Simulation summary

rebonded SB steps on clean Si(001)-(2×1), reaction SiH4(g) → SiH3* + H* (dissociative adsorption) at the two atoms of the upper terrace's last dimer (bare Si and bare Si), cell cross-section 4.73 nm² parallel to the surface by transition-state theory on r²SCAN+rVV10 (remark: this method missed its lab check on barriers; the steps were kept buckled, though a level form with spins is lower in some methods) -> log10 k (s⁻¹) for barrier crossing from the adsorbed state, 800 °C 9.8, log10 k (s⁻¹) for barrier crossing from the adsorbed state, 1000 °C 10.1
Si₀.₅Ge₀.₅(001)-(2×1):H, with the reaction site excluded from the H coverage, reaction SiH2Cl2(g) → SiH2Cl* + Cl* (dissociative adsorption) at the two atoms of one dimer (bare Si and bare Si), cell cross-section 2.46 nm² parallel to the surface by transition-state theory on ωB97M-V//r²SCAN+rVV10 (remark: r2SCAN+rVV10 missed its lab check on barriers; one random arrangement of the alloy) -> log10 k (s⁻¹) for barrier crossing from the adsorbed state, 800 °C 11.1, log10 k (s⁻¹) for barrier crossing from the adsorbed state, 1000 °C 11.2
bare rutile SnO2(110), reaction HfCl4 → HfCl3* + Cl* (dissociative adsorption), 1.29 nm² cell by transition-state theory on HSE06-D3(BJ)//r²SCAN+rVV10 (remark: r2SCAN+rVV10 missed its lab check on barriers; sensitive to the slab's thickness; the saddle may be that of another motion) -> log10 k (s⁻¹) for barrier crossing from the adsorbed state, 100 °C 6.6, log10 k (s⁻¹) for barrier crossing from the adsorbed state, 200 °C 8.0, log10 k (s⁻¹) for barrier crossing from the adsorbed state, 300 °C 9.0, log10 k (s⁻¹) for barrier crossing from the adsorbed state, 400 °C 9.6
otherwise H-covered 4H-SiC(0001), reaction SiH3* → SiH2* + H* (decomposition of an adsorbed fragment; the group's H moves to a surface Si atom that is two bonds from its site) at two neighbouring top atoms (Si-SiH3 and bare Si), 0.98 nm² cell by transition-state theory on HSE06-D3(BJ)//r²SCAN+rVV10 (remark: r2SCAN+rVV10 missed its lab check on barriers) -> log₁₀ of the first-order rate constant for barrier crossing at 1100 °C, in s⁻¹ 11.5, log₁₀ of the first-order rate constant for barrier crossing at 1350 °C, in s⁻¹ 11.7, log₁₀ of the first-order rate constant for barrier crossing at 1600 °C, in s⁻¹ 11.9
AlN(10-10) with NH₂ on every surface Al and H on every surface N, one per atom, reaction N-H* + N-Hf(NH2)3* → (N)2Hf(NH2)2* + NH3 (condensation; following N-H* + HfCl4 → N-HfCl3* + HCl and then N-HfCl3* + NH3 → N-HfCl2(NH2)* + HCl and then N-HfCl2(NH2)* + NH3 → N-HfCl(NH2)2* + HCl and then N-HfCl(NH2)2* + NH3 → N-Hf(NH2)3* + HCl; the grafted Hf is bonded to one NH and one NH2 of the surface), cell cross-section 0.93 nm² parallel to the surface by transition-state theory on rev-vdW-DF2//r²SCAN+rVV10 (remark: not checked against measurements; the products lie above the transition state) -> log₁₀ of the first-order rate constant for barrier crossing at 100 °C, in s⁻¹ 7.3, log₁₀ of the first-order rate constant for barrier crossing at 200 °C, in s⁻¹ 8.3, log₁₀ of the first-order rate constant for barrier crossing at 300 °C, in s⁻¹ 9.0, log₁₀ of the first-order rate constant for barrier crossing at 400 °C, in s⁻¹ 9.5
amorphous SiO₂ (4.1 OH/nm²), etch step (*O)2Si(OH)2 + HF(g) + H2O(g) → (*O)2SiF(OH) + H2O(g) + H2O(g) (HF replacing OH, with H2O as the proton's relay), one Si at the site coordinated before the step to O at 1.60, 1.63, 1.64 and 1.64 Å, 1.45 nm² simulation cell by transition-state theory on RPBE//r²SCAN+rVV10 (remark: r2SCAN+rVV10 missed its lab check on barriers; one patch of a glass that a learned potential made; one site of one small amorphous model; the products lie above the transition state; the surface is metastable, as it has a lower form) -> log10 k (k in s⁻¹) at 25 °C, starting from the adsorbed state -6.4, log10 k (k in s⁻¹) at 250 °C, starting from the adsorbed state 1.1, log10 k (k in s⁻¹) at 600 °C, starting from the adsorbed state 5.0
CoCl₂(10-14), ligand transfer Cl* + Zn(C2H5)2 → C2H5* + ZnCl(C2H5), which hands C2H5 to a top Co atom (originally bonded to 5 Cl), simulation cell with a 1.49 nm² cross-section parallel to the surface by transition-state theory on rev-vdW-DF2//r²SCAN+rVV10 (remark: r2SCAN+rVV10 missed its lab check on barriers; a lower path may exist; a spin crossing wasn't calculated; the products lie above the transition state) -> log10 k (k in s⁻¹) at 150 °C, starting from the adsorbed state 5.6, log10 k (k in s⁻¹) at 250 °C, starting from the adsorbed state 7.0, log10 k (k in s⁻¹) at 350 °C, starting from the adsorbed state 8.0
β-Si₃N₄(0001) with 6.0 surface NH₂ and 6.0 surface NH species per square nanometre, reaction N-AlMeCl* + NH3 → N-AlCl(NH2)* + CH4 (co-reactant's ligand exchange; following N-H* + AlMe2Cl → N-AlMeCl* + CH4; the grafted Al is bonded to one N and two NH2 of the surface), cell cross-section 1.50 nm² parallel to the surface by transition-state theory on rev-vdW-DF2//r²SCAN+rVV10 (remark: r2SCAN+rVV10 missed its lab check on barriers) -> log10 k (s⁻¹) for barrier crossing from the adsorbed state, 300 °C 1.6, log10 k (s⁻¹) for barrier crossing from the adsorbed state, 400 °C 3.3
hydroxylated monoclinic HfO₂(-111) with 2.3 terminal and 2.3 bridging OH/nm², reaction O-H* + O-Hf(OMe)3* → (O)2Hf(OMe)2* + MeOH (later ligand exchange; following O-H* + Hf(OMe)4 → O-Hf(OMe)3* + MeOH; the grafted Hf is bonded to two O of the surface), cell cross-section 1.31 nm² parallel to the surface by transition-state theory on HSE06-D3(BJ)//r²SCAN+rVV10 (remark: r2SCAN+rVV10 missed its lab check on barriers; the products lie above the transition state) -> log₁₀ of the first-order rate constant for barrier crossing at 100 °C, in s⁻¹ -12.9, log₁₀ of the first-order rate constant for barrier crossing at 200 °C, in s⁻¹ -7.7, log₁₀ of the first-order rate constant for barrier crossing at 300 °C, in s⁻¹ -4.2, log₁₀ of the first-order rate constant for barrier crossing at 400 °C, in s⁻¹ -1.8
clean Si(001)-(2×1) with a single subsurface P dopant atom just under the site, reaction AsH3(g) → AsH2* + H* (dissociative adsorption) at the two atoms of one dimer (bare Si and bare Si), cell cross-section 2.36 nm² parallel to the surface by transition-state theory on RPBE//r²SCAN+rVV10 (remark: r2SCAN+rVV10 missed its lab check on barriers; a lower path may exist; the adsorbed state is at another site) -> log10 k (s⁻¹) for barrier crossing from the adsorbed state, 400 °C 8.3, log10 k (s⁻¹) for barrier crossing from the adsorbed state, 600 °C 9.2, log10 k (s⁻¹) for barrier crossing from the adsorbed state, 800 °C 9.7, log10 k (s⁻¹) for barrier crossing from the adsorbed state, 1000 °C 10.1
hydroxylated β-Ga₂O₃(010) with a terminal-OH coverage of 5.8 per nm² and a bridging-OH coverage of 5.8 per nm², reaction O-H* + Sn(tBu)(NMe2)3 → O-Sn(tBu)(NMe2)2* + HNMe2 (first ligand exchange), cell cross-section 1.37 nm² parallel to the surface by transition-state theory on HSE06-D3(BJ)//r²SCAN+rVV10 (remark: r2SCAN+rVV10 missed its lab check on barriers; other bonds change too) -> log10 k (s⁻¹) for barrier crossing from the adsorbed state, 100 °C 10.8, log10 k (s⁻¹) for barrier crossing from the adsorbed state, 200 °C 11.2, log10 k (s⁻¹) for barrier crossing from the adsorbed state, 300 °C 11.4, log10 k (s⁻¹) for barrier crossing from the adsorbed state, 400 °C 11.5
H-covered Ge0.875Sn0.125(001)-2×1, strained to the lattice of Ge (−1.9%), reaction H* + H* → H2(g) (recombinative desorption) at the two atoms of one dimer (Ge-H and Ge-H), 2.56 nm² cell by transition-state theory on RPBE//r²SCAN+rVV10 (remark: r2SCAN+rVV10 missed its lab check on barriers; one random arrangement of the alloy) -> log₁₀ of the first-order rate constant for barrier crossing at 300 °C, in s⁻¹ -1.8, log₁₀ of the first-order rate constant for barrier crossing at 400 °C, in s⁻¹ 0.5, log₁₀ of the first-order rate constant for barrier crossing at 500 °C, in s⁻¹ 2.3
otherwise clean GaAs(110), reaction CH3* + H* → CH4(g) (recombinative desorption) at two bonded surface atoms (Ga-CH3 and As-H), 1.35 nm² cell by transition-state theory on r²SCAN+rVV10 (remark: this method missed its lab check on barriers; a higher saddle may lie on the way) -> log₁₀ of the first-order rate constant for barrier crossing at 400 °C, in s⁻¹ 1.9, log₁₀ of the first-order rate constant for barrier crossing at 550 °C, in s⁻¹ 4.0, log₁₀ of the first-order rate constant for barrier crossing at 700 °C, in s⁻¹ 5.4
clean α-Al₂O₃(0001), etch step *OH + *OH → *O + H2O(g) (H2O forming from OH and a neighbouring OH; once the site has reacted with 2 HF), simulation cell with a 1.37 nm² cross-section parallel to the surface by transition-state theory on HSE06-D3(BJ)//r²SCAN+rVV10 (remark: not checked against measurements; the initial surface may have a lower form; the products lie above the transition state) -> log10 of the barrier-crossing rate constant in s⁻¹ at 25 °C -11.8, log10 of the barrier-crossing rate constant in s⁻¹ at 250 °C -0.8, log10 of the barrier-crossing rate constant in s⁻¹ at 600 °C 5.0
otherwise H-covered Ge(110), reaction SiH2Cl* → SiH* + HCl(g) (elimination from an adsorbed fragment; the group's Cl leaves with one of its own H atoms) at two bonded surface atoms (Ge-SiH2Cl and Ge-H), 1.36 nm² cell by transition-state theory on RPBE//r²SCAN+rVV10 (remark: not checked against measurements; the products lie above the transition state) -> log₁₀ of the first-order rate constant for barrier crossing at 300 °C, in s⁻¹ -6.0, log₁₀ of the first-order rate constant for barrier crossing at 400 °C, in s⁻¹ -3.1, log₁₀ of the first-order rate constant for barrier crossing at 500 °C, in s⁻¹ -1.0
amorphous InGaZnO4 with 6.9 OH per nm², reaction O-H* + O-Si(SiCl3)Cl2* → (O)2Si(SiCl3)Cl* + HCl (later ligand exchange; following O-H* + Si2Cl6 → O-Si(SiCl3)Cl2* + HCl; the grafted Si is bonded to one O of the surface; SiCl3 = trichlorosilyl), 1.16 nm² cell by transition-state theory on r²SCAN+rVV10 (remark: this method missed its lab check on barriers; may be largely strain; one patch of a glass that a learned potential made) -> log₁₀ of the first-order rate constant for barrier crossing at 100 °C, in s⁻¹ 7.9, log₁₀ of the first-order rate constant for barrier crossing at 200 °C, in s⁻¹ 8.9, log₁₀ of the first-order rate constant for barrier crossing at 300 °C, in s⁻¹ 9.5, log₁₀ of the first-order rate constant for barrier crossing at 400 °C, in s⁻¹ 10.0
amorphous Si2N2O with 1.7 NH2, 3.4 OH and 3.4 NH per nm², etch step (*NH)2(*O)Si(OH) + HCl(g) → (*NH)(*O)SiCl(OH) + *NH2 (HCl breaking the Si-N back bond), at the Si that starts bonded to O at 1.62, O at 1.66, N at 1.70 and N at 1.73 Å, whose 1.73 Å bond breaks, 1.18 nm² cell by transition-state theory on rev-vdW-DF2//r²SCAN+rVV10 (remark: r2SCAN+rVV10 missed its lab check on barriers; a higher saddle may lie on the way; a proton is already shared or passed in the adsorbed state; its edge-sharing tetrahedra may be unusually reactive; one patch of a glass that a learned potential made; one site of one small amorphous model; the saddle covers only a later part of the step; the surface is metastable, as it has a lower form) -> log₁₀ of the surface reaction rate constant k (s⁻¹) from the adsorbed state at 25 °C -2.6, log₁₀ of the surface reaction rate constant k (s⁻¹) from the adsorbed state at 250 °C 3.9, log₁₀ of the surface reaction rate constant k (s⁻¹) from the adsorbed state at 600 °C 7.4
Si(001) 2×1 surface, H-terminated away from the reaction site, with one Sb atom in the nearest top-layer site of the same kind not bonded to the reaction site, reaction Si2H6(g) → SiH3* + SiH3* (dissociative adsorption) at the two atoms of one dimer (bare Si and bare Si), Sb left uncapped by H, simulation cell 2.36 nm² in area by transition-state theory on rev-vdW-DF2//r²SCAN+rVV10 (remark: r2SCAN+rVV10 missed its lab check on barriers) -> log10 k (s⁻¹) for barrier crossing from the adsorbed state, 800 °C 10.6, log10 k (s⁻¹) for barrier crossing from the adsorbed state, 1000 °C 10.9
SnF₄(001), ligand transfer F* + Al(CH3)3 → CH3* + AlF(CH3)2, which hands CH3 to a top Sn atom (originally bonded to 6 F), simulation cell with a 1.65 nm² cross-section parallel to the surface by transition-state theory on HSE06-D3(BJ)//r²SCAN+rVV10 (remark: r2SCAN+rVV10 missed its lab check on barriers; a higher saddle may lie on the way; a lower path may exist; its electronic state is in doubt) -> log10 k (k in s⁻¹) at 150 °C, starting from the adsorbed state 8.7, log10 k (k in s⁻¹) at 250 °C, starting from the adsorbed state 9.4, log10 k (k in s⁻¹) at 350 °C, starting from the adsorbed state 9.8
wurtzite-phase ZnO(0001) ALD starting surface with 5.6 bridging hydroxyls (OH) per nm², reaction O-H* + O-GaEt2* → (O)2GaEt* + C2H6 (later ligand exchange; following O-H* + GaEt3 → O-GaEt2* + C2H6; the grafted Ga is bonded to one O and one OH of the surface), cell cross-section 1.08 nm² parallel to the surface by transition-state theory on ωB97M-V//r²SCAN+rVV10 (remark: r2SCAN+rVV10 missed its lab check on barriers; may be largely strain; the polar slab has an unscreened field) -> log₁₀ of the first-order rate constant for barrier crossing at 100 °C, in s⁻¹ -6.8, log₁₀ of the first-order rate constant for barrier crossing at 200 °C, in s⁻¹ -2.7, log₁₀ of the first-order rate constant for barrier crossing at 300 °C, in s⁻¹ 0.0, log₁₀ of the first-order rate constant for barrier crossing at 400 °C, in s⁻¹ 1.9
MgCl₂(10-14), ligand transfer Cl* + Sn(acac)2 → acac* + SnCl(acac), which hands acac to a top Mg atom (originally bonded to 5 Cl), simulation cell with a 1.56 nm² cross-section parallel to the surface by transition-state theory on HSE06-D3(BJ)//r²SCAN+rVV10 (remark: r2SCAN+rVV10 missed its lab check on barriers; a lower path may exist; the products lie above the transition state) -> log10 k (k in s⁻¹) at 150 °C, starting from the adsorbed state 5.6, log10 k (k in s⁻¹) at 250 °C, starting from the adsorbed state 6.8, log10 k (k in s⁻¹) at 350 °C, starting from the adsorbed state 7.7
hydroxylated anatase TiO2(001), with 4.7 terminal OH per nm², reaction O-H* + (O)2TiCl2* → (O)3TiCl* + HCl (later ligand exchange; following O-H* + TiCl4 → O-TiCl3* + HCl and then O-H* + O-TiCl3* → (O)2TiCl2* + HCl; the grafted Ti is bonded to two O of the surface), 1.28 nm² cell by transition-state theory on rev-vdW-DF2//r²SCAN+rVV10 (remark: r2SCAN+rVV10 missed its lab check on barriers; may be largely strain) -> log₁₀ of the first-order rate constant for barrier crossing at 100 °C, in s⁻¹ -2.5, log₁₀ of the first-order rate constant for barrier crossing at 200 °C, in s⁻¹ 0.4, log₁₀ of the first-order rate constant for barrier crossing at 300 °C, in s⁻¹ 2.3, log₁₀ of the first-order rate constant for barrier crossing at 400 °C, in s⁻¹ 3.7